DFT results

At the DFT (r2SCAN) level, a (010) slab of YCuO$_3$ (yttrium copper oxide) (Pbcm) (12.1 Å thin film) shows a calculated band gap of 0.78 eV.

At the DFT (PBEsol) level, a (010) slab of TaRuSi (tantalum ruthenium silicide) (Pnma) (7.7 Å thin film) shows a density of states within about 0.2 eV of the Fermi level of 0.879 states/eV per atom.